With HSEsol, we obtain for ZnCuIrSr [R3m] a calculated band gap of 0.0 eV.

With r²SCAN, we obtain for Rh₃Nb₂W [P4/mmm] a volume of 15 Å³ per atom.